When gaseous Ga(Me-amd) (Me-amd: N,N'-dimethylacetamidinato) is calculated with PBE0-D3(BJ), the shortest Ga-N bond length (center to ligand) is 2.115 angstrom, the longest Ga–N distance from central atom to ligand is 2.124 angstrom, the partial charge on the central Ga from IAO population analysis is 0.31 e and the atoms-in-molecules (AIM) charge of the central Ga atom is 0.64 e. When an ordered alloy with Ga on 1 of 6 Al sites in AlN (space group P63mc) (wurtzite structure, neutral Al5GaN6 cell of symmetry P31m, in tension along [0001], other stresses relaxed) is calculated with r²SCAN, the smallest gallium–nitrogen separation at maximum stress between atoms that were neighbours at zero strain is 1.95 angstrom, the longest Ga-N distance at maximum stress among pairs that are neighbours in the undeformed lattice is 2.33 angstrom, the smallest aluminum–nitrogen separation at maximum stress between atoms that were neighbours at zero strain is 1.88 angstrom and the longest Al-N distance at maximum stress among pairs that are neighbours in the undeformed lattice is 2.17 angstrom.